Calculated properties

At the HSE06 hybrid DFT level, CdSrK2Sb2 (P-4m2, no. 115) shows an average electron effective mass of 0.13 m₀.
At the HSE06+D3 level, PF3 (trifluorophosphine) (Ama2, no. 40) shows an average electron effective mass of 1.77 m₀.
At the rMGGAC level, RbSbTe2 (R3m) shows an average electron effective mass of 0.21 m₀.
According to WC, VMgO3 (Cmcm, no. 63) (-3% equibiaxial strain in (010)) (remark: doubtful) has an average electron effective mass of 2.41 m₀.
According to DFT (PBEsol), BeLi2Si (F-43m, no. 216) has an average electron effective mass of 0.43 m₀.
At the r2SCAN meta-GGA level, Al4SnSiSe2 (I-4) shows an average electron effective mass of 0.36 m₀.
At the r2SCAN+D3(BJ) level, YOCl (yttrium oxychloride) (Pmmn, no. 59) shows an average electron effective mass of 0.90 m₀.
At the r2SCAN meta-GGA level, GaIn6ScN8 (P3m1, no. 156) shows an average electron effective mass of 0.10 m₀.
At the vdW-DF3-opt2 level, C12H12Cl4N2Ni (P-1, no. 2) shows an average electron effective mass of 1.04 m₀.
At the rSCAN level, AlInCu2S2Se2 (P1, no. 1) shows an average electron effective mass of 0.15 m₀.
According to DFT (PBEsol), In2Al5P3As4 (R3m) has an average electron effective mass of 0.33 m₀.
At the r2SCAN+D3(BJ)-ATM level, C12H10Cl2HgN2O4 (P-1) (at 0.5 GPa) shows an average electron effective mass of 4.97 m₀.
According to r2SCAN meta-GGA, MgCdZn2Se2S2 (Cm) has an average electron effective mass of 0.17 m₀.
According to DFT (PBEsol), Ti2Al2O7 (C2/m, no. 12) has an average electron effective mass of 1.59 m₀.
At the SOGGA level, NbLi3S2Se2 (Cmm2, no. 35) (+1.6% equibiaxial strain in (100)) shows an average electron effective mass of 1.72 m₀.
At the WC level, LiScBaTe3 (P2_1/m, no. 11) shows an average electron effective mass of 0.53 m₀.
According to DFT-LDA, HfAg2Cl6 (R-3, no. 148) has an average electron effective mass of 1.26 m₀.
At the DFT (PBEsol) level, TiIn2Br2I4 (C2/m, no. 12) shows an average electron effective mass of 1.11 m₀.
According to DFT (PBEsol), Al2PSb (I-42d, no. 122) (ε = -2.4% along [100], all other strain components zero) has an average electron effective mass of 0.33 m₀.
At the rev-vdW-DF2 level, SeO3 (selenium trioxide) (P-42_1c, no. 114) (external pressure of 2 GPa) shows an average electron effective mass of 0.56 m₀.
According to DFT (PBEsol), LiAlSiGeO6 (P2) (+1% biaxial strain in the (010) plane, other dimensions held) has an average electron effective mass of 0.51 m₀.
At the r2SCAN+D3(BJ) level, C4H4Cl2HgN2O (P2_1/c, no. 14) (external pressure of 6 GPa) (remark: doubtful: two programs disagree under rVV10) shows an average electron effective mass of 1.44 m₀.
At the r2SCAN meta-GGA level, NbCs3O4 (Imm2, no. 44) (+0.75% equibiaxial strain in (001)) shows an average electron effective mass of 0.55 m₀.
At the mTASK level, rhombohedral copper scandium oxide shows an average electron effective mass of 0.71 m₀.
According to DFT (PBEsol), TaLaSr2O6 (R-3, no. 148) has an average electron effective mass of 0.67 m₀.
At the TASK level, B2PAs (I-42d, no. 122) shows an average electron effective mass of 0.28 m₀.
At the r2SCAN meta-GGA level, ScCsTe2 (P6_3/mmc, no. 194) shows an average electron effective mass of 0.61 m₀.
At the HSE06+D3 level, CO (carbon monoxide) (Pnma, no. 62) (external pressure of 0.5 GPa) shows an average electron effective mass of 1.25 m₀.
According to r2SCAN meta-GGA, Al5Ga2P6As (R3m) (at 2 GPa) has an average electron effective mass of 0.33 m₀.
At the rev-vdW-DF2 level, Ga4TeSe3 (Cm) (+0.8% uniaxial strain along [010]) shows an average electron effective mass of 0.10 m₀.
At the vdW-DF3-opt1 level, Nb2Re2S7Te (Pm) shows an average electron effective mass of 1.31 m₀.
According to r2SCAN meta-GGA, ZrHf2Pb2O8 (C2/m, no. 12) (external pressure of 10 GPa) (remark: doubtful) has an average electron effective mass of 1.16 m₀.